{"compound": "Be4 Co3 Pt1", "space_group": "P4/mmm", "method": "r2SCAN", "formation energy from the elements [eV/atom]": -0.33}
{"compound": "C11H9BN2F4", "space_group": "P1", "method": "r2SCAN+rVV10", "formation energy from the elements [eV/atom]": -0.28}
{"compound": "Lu2 N3 Zr1", "space_group": "I4/mmm", "system": "spin-orbit: if heavy", "method": "the bands' velocities (r2SCAN, with PBEsol's spin-orbit correction)", "r2SCAN plasma energy including any spin-orbit correction [eV]": 5.52}
{"compound": "N1 Re2 W1", "space_group": "P3m1", "method": "r2SCAN", "bulk modulus B0 [GPa]": 393}
{"compound": "As1 Mg2 Sc1 Se2", "space_group": "P3m1", "method": "r2SCAN with independent particles and G0W0's gap, where absorption reaches 1 per μm", "remark": "by direct transitions alone, 0.93 eV above the indirect gap", "optical absorption edge taken at α = 1 μm⁻¹ [eV]": 2.76}
{"compound": "Ag1 Ba2 O4 Sc1", "space_group": "P4/mmm", "method": "an optimally tuned hybrid (PBE-based, with a spin-orbit correction)", "calculated Eg,dir − Eg,fund (OT hybrid functional) [eV]": 0.19}
{"compound": "Rh2 Si1", "space_group": "Fm-3m", "method": "r2SCAN, from the Fermi surface", "average plasma frequency ωp [eV]": 7.90}
{"compound": "B1 Cu1 F5", "space_group": "P4/n", "method": "r2SCAN+U+rVV10", "mean atomic volume [Å^3/atom]": 10.5}
{"compound": "As2 Ba4 Pd1", "space_group": "I-42d", "method": "r2SCAN+rVV10", "formation energy from the elements [eV/atom]": -1.12}
{"compound": "L12 MgAg3", "space_group": "Pm-3m", "method": "r2SCAN", "transport spin polarisation Pt (negative for minority spin) [%]": 0.00, "minimum plasma frequency over all directions [eV]": 8.84, "max. eigenvalue of the ωp tensor [eV]": 8.84, "ρλ [10⁻¹⁶ Ω m²]": 8.8, "resistivity–mean free path product along the most favorable axis [10⁻¹⁶ Ω m²]": 8.8, "product of bulk resistivity and mean free path along the least favourable axis [10⁻¹⁶ Ω m²]": 8.8}
{"compound": "Hf1 N6 Re2 W1", "space_group": "Amm2", "system": "(231) facet", "method": "r2SCAN", "specific surface energy [J m-2]": 2.44}
{"compound": "B1 Pt2", "space_group": "Pnnm", "method": "r2SCAN", "volumetric mass density [g/cm³]": 16.95, "ΔE vs. competing phases [meV atom⁻¹]": -42, "crystal binding energy relative to isolated atoms [eV/atom]": 6.14, "Fermi-level density of states [per eV per atom]": 0.20}
{"compound": "CdZnGa3As3S2", "space_group": "Cmc21", "method": "r2SCAN", "shear elastic modulus [GPa]": 36, "Young's modulus of elasticity [GPa]": 92}
{"compound": "Cd1 Cu2 Ge1 Se2 Te2", "space_group": "C2", "method": "HSE06+D3", "mean atomic volume [Å^3/atom]": 24.7}
{"compound": "In1 Li2 Pt1", "space_group": "F-43m", "method": "r2SCAN", "⟨ε2^inter⟩ (λ = 800–2500 nm)": 24.5, "volume-normalized absorption cross-section of a small spherical particle in water, averaged over λ = 700–1350 nm [μm² per μm³]": 2.0, "volume-normalized absorption cross-section of a small spherical particle in water, averaged over λ = 400–700 nm [μm² per μm³]": 37.1}
{"compound": "Ba1 Pt2 S3", "space_group": "P41212", "method": "HSE06", "calculated band gap [eV]": 2.07}
{"compound": "FeAuO2", "space_group": "R-3m", "system": "temperature: 300", "method": "Boltzmann equation in PET-OMat, on a structure that the potential relaxed and DFT didn't", "average phonon linewidth as a percentage of frequency at 300 K from a BTE calculation with a machine learning potential (MLP) [%]": 1.39, "relative coherence contribution to the lattice thermal conductivity at 300 K (BTE, machine-learned potential) [%]": 0.51, "relative weight of the four-phonon channel in the scattering of phonons that carry heat, from MLIP-based Boltzmann transport at 300 K [%]": 15.9, "cutoff MFP giving half of the total lattice thermal conductivity at 300 K by the BTE with a machine-learned force field [nm]": 96.2}
{"compound": "Ge2 O36 Pd1 Sr18 Ti6", "space_group": "Fmmm", "method": "r2SCAN", "static εr": 43.9}
{"compound": "dibarium nitride", "space_group": "I4/mcm", "method": "r2SCAN+rVV10", "remark": "the magnetic order is undecided", "max. atomic moment [μB]": 0.03, "volume magnetization μ0M [T]": 0.08, "Fermi-level spin polarization magnitude [%]": 3}
{"compound": "Au2 S2 Sn1", "space_group": "P21/c", "method": "r2SCAN", "volumetric mass density [g/cm³]": 7.08, "ΔE vs. competing phases [meV atom⁻¹]": 153, "crystal binding energy relative to isolated atoms [eV/atom]": 3.35}
{"compound": "Ag1 Cd1 Ga1 P2 S2 Si1", "space_group": "P-421m", "method": "r2SCAN with the gap of HSE06, with independent particles", "thin-film extinction coefficient (k) at λ = 633 nm": 0.00, "633 nm refractive index (RI) of the film": 2.85}
{"compound": "As1 Ga3 Li2 Te4", "space_group": "Cmc21", "method": "r2SCAN+rVV10", "shear elastic modulus [GPa]": 16, "Young's modulus of elasticity [GPa]": 41}
{"compound": "Cu1 Dy1 O3", "space_group": "Pnma", "method": "r2SCAN+U+rVV10 with independent particles and r2SCAN+U+rVV10's gap, at long wavelengths", "IPA birefringence Δn(0) in the static limit": 0.217, "zero-frequency IPA refractive index n(0)": 3.32}
{"compound": "B1 C2 Sc2", "space_group": "I4/mmm", "method": "r2SCAN", "ρ(300 K) for 8 nm × 8 nm wire from r2SCAN [μΩ-cm]": 19.0}
{"compound": "C3 Nb2 Zr1", "space_group": "P-3m1", "method": "linear response in r2SCAN", "dimensionless e-ph coupling constant": 0.85}
{"compound": "Co4 Ga5 Pt1", "space_group": "R-3m", "method": "Meep, on r2SCAN", "image contrast of the mask's dense lines [%]": 95.3, "mask's best-focus shift between two pitches [nm]": 5.9}
{"compound": "Ta2VRe2", "space_group": "Cmcm", "method": "r2SCAN", "mean atomic volume [Å^3/atom]": 15.6}
{"compound": "C4 Ta3 V1", "space_group": "Cmmm", "method": "r2SCAN", "shear elastic modulus [GPa]": 224, "Young's modulus of elasticity [GPa]": 540}
{"compound": "O5 Tl5 V1", "space_group": "P21", "method": "r2SCAN+rVV10", "volumetric mass density [g/cm³]": 8.63, "ΔE vs. competing phases [meV atom⁻¹]": 20, "crystal binding energy relative to isolated atoms [eV/atom]": 4.21}
{"compound": "vanadium pentoxide", "space_group": "P4/n", "system": "temperature: 300", "method": "r2SCAN+rVV10", "lattice contribution to the thermal conductivity at 300 K, maximized over direction (Boltzmann equation, r2SCAN functional) [W/mK]": 5.80, "direction-averaged phonon thermal conductivity of the isotopically pure crystal at 300 K from the Boltzmann transport equation with r2SCAN [W/mK]": 4.63, "four-phonon scattering rate of heat-carrying phonons normalized to their total rate at 300 K (Boltzmann equation, r2SCAN functional) [%]": 11.0, "Λ50 at 300 K (phonon BTE, r2SCAN) [nm]": 18.5, "BTE-calculated LTC along the a axis at 300 K using r2SCAN [W/mK]": 5.80, "lattice thermal cond. κ_latt ∥ b (T = 300 K, r2SCAN, Boltzmann eq.) [W/mK]": 5.80, "experimental value": "V2O5 (Pmmn): thermal conductivity 4.4 W/(m K) (298 K)"}
{"compound": "Ca3CdO4", "space_group": "Pm-3m", "method": "r2SCAN", "r2SCAN high-frequency relative permittivity": 4.06}
{"compound": "Cr5 O12", "space_group": "P21/c", "method": "r2SCAN+U", "mean atomic volume [Å^3/atom]": 14.0}